Calculated properties

clean C54-type TiSi2(001) in comparison with amorphous HfO2 at a surface OH concentration of 6.7 per nm², initial uptake of tetrakis(dimethylamido)hafnium after the inhibitor pyridine (100 Pa; a layer with a one-molecule gap in each cell wherever it stays), precursor partial pressure 10 Pa by transition-state theory on rev-vdW-DF2//r2SCAN+rVV10 (no better than guessing on published processes) (remark: this method missed its lab check on sticking probabilities; first steps on ideal surfaces, not a film's selectivity; one patch of a glass that a learned potential made; the slab has a lower form; this approach missed its lab check on selectivity; uptake on TiSi2(001) is rough) => decades of uptake selectivity, TiSi2(001) over HfO2, at 150 °C -23.6, decades of uptake selectivity, TiSi2(001) over HfO2, at 250 °C -21.2, decades of uptake selectivity, TiSi2(001) over HfO2, at 350 °C -19.4